First-principles data

HISS + transition-state theory with a kT/h prefactor predicts that an O vacancy near the interface of a-SiO2 on ML MoS2 (8.0 Å into the amorphous SiO2 from interface 1, total charge 0, reaction: Si-Si + H2 → Si-H + H-Si) (remark: one path at one site in one model; may include a change elsewhere in the stack; not checked against measurements) has a lg(kf/s⁻¹), ZPE-corrected, at 125 °C of -15.7, a lg(kf/s⁻¹), ZPE-corrected, at 400 °C of -3.8, a log10(k_rev/s⁻¹) with zero-point energy correction at 125 °C of -29.7 and a log10(k_rev/s⁻¹) with zero-point energy correction at 400 °C of -12.0.
HSE06 + transition-state theory with a kT/h prefactor predicts that a threefold-coordinated Ge atom with one dangling bond and three Ge neighbours, near the interface between GeO2 and Ge(001) (1.5 Å into the Ge from interface 2, total charge 0, reaction: Ge-H → H in one of that atom's back bonds) (remark: one path at one site in one model; not checked against measurements) has a lg(kf/s⁻¹), ZPE-corrected, at 125 °C of -5.4, a lg(kf/s⁻¹), ZPE-corrected, at 400 °C of 2.3, a log10(k_rev/s⁻¹) with zero-point energy correction at 125 °C of 8.8 and a log10(k_rev/s⁻¹) with zero-point energy correction at 400 °C of 10.7.
HSE06+D3(BJ) + transition-state theory with a kT/h prefactor gives a regular Al-Sn bond near the interface of amorphous Al2O3 on SnO(001) (0.7 Å into the SnO from interface 1, total charge +1, reaction: Al-H-Sn → Al-Sn + H on a nearby anion) (remark: one path at one site in one model; not checked against measurements) a lg(kf/s⁻¹), ZPE-corrected, at 125 °C of 7.1, a lg(kf/s⁻¹), ZPE-corrected, at 400 °C of 9.7, a log10(k_rev/s⁻¹) with zero-point energy correction at 125 °C of -6.1 and a log10(k_rev/s⁻¹) with zero-point energy correction at 400 °C of 1.9.
HISS + transition-state theory with a kT/h prefactor gives a near-interface Ga dangling bond with three As back-bonds at Al2O3/In0.5Ga0.5As(110) (1.2 Å into the In0.5Ga0.5As from interface 1, the upper (110) face of In0.5Ga0.5As against Al2O3, total charge 0, reaction: Ga-H → bare Ga + H on a nearby anion) (remark: one path at one site in one model; not checked against measurements) a lg(kf/s⁻¹), ZPE-corrected, at 125 °C of -22.2, a lg(kf/s⁻¹), ZPE-corrected, at 400 °C of -7.6, a log10(k_rev/s⁻¹) with zero-point energy correction at 125 °C of 2.0 and a log10(k_rev/s⁻¹) with zero-point energy correction at 400 °C of 6.7.